MgV4O10 (P-1), neutral vanadium vacancy (6-fold site), calculated in a cell of 30 atoms; r2SCAN+D3(BJ)-ATM; total spin moment per cell: 1 μB; largest single-site spin moment (m_max): 0.490 μB
TiRhAs(110) (F-43m), 4.1 Å thick layer; DFT-HSE06; calculated band gap: 0.95 eV
VIn7Se8 (P-6m2), short dopant–dopant distance; r2SCAN0; calculated HOMO-LUMO gap: 1.750 eV
Pd8CuIn2, (100) film, about 13 Å thick (on the ordered crystal's own axes), with Ag for the outermost In; DFT-PBEsol; ⟨dNN⟩: 2.633 Å; thickness d from the bottommost to the topmost atom: 12.43 Å; substituent–host NN distance in the slab: 2.689 Å
LaOH(11-20) (R-3m), 4.0 Å thick layer; DFT-r2SCAN; electron affinity χ: 1.02 eV
laitakarite (Bi4Se3), oxygen on the selenium site (3-fold site), 1/12 substitution; HISS; calculated HOMO-LUMO gap: 0.000 eV
Cd3Zn3S4Te2 (P3m1), antimony on the tellurium site (site 2 of 2), 1/8 substitution; DFT-r2SCAN; lattice constant a: 4.143 Å; cell parameter along the c axis: 20.46 Å; average distance from the dopant site to its 4 nearest neighbors: 2.630 Å; change in average atomic volume: -0.188 %
ordered HfS1.25Te0.75 (Pm), selenium on the tellurium site (site 3 of 3), 1/6 substitution; r2SCAN+D3(BJ) (remark: doubtful); D(E) averaged from about 0.4 eV below to about 0.4 eV above EF: 0.127 states/eV per atom
HfSnS3Te (Cm), neutral antisite tin on the sulfur sublattice (site 2 of 6), calculated in a cell of 24 atoms; HISS; D(E) averaged from about 0.4 eV below to about 0.4 eV above EF: 0.047 states/eV per atom
Ba2Ag3In4Ga (P-4m2), neutral Ag vacancy (4-fold site), 30-atom cell, from the pure elements; DFT-PBEsol (remark: doubtful: it relaxed to a cell whose proportions differ from the given one's by over 8%); defect formation energy: 0.58 eV
CdHg3STe3 (Amm2); DFT-PBEsol; bulk modulus B0: 45 GPa
V6MoSi (Pm-3); DFT-PBEsol; cell volume per atom: 13.2 Å³/atom
Sc2IrPt (P4/mmm), (110) surface, 9.1 Å film; N12; electron work function: 3.63 eV
Hf4FeNiAs2 (Pm); PET-OMat-S (machine-learned potential); cell volume per atom: 17.3 Å³/atom
Nb3MoAl4 (I4mm); TM; E_f: -0.17 eV atom⁻¹
Ca5Zn4Ga(101) (P4/mmm), 10.6 Å thick layer; r2SCAN+SOC; D(E) averaged from about 0.2 eV below to about 0.2 eV above EF: 0.536 states/eV per atom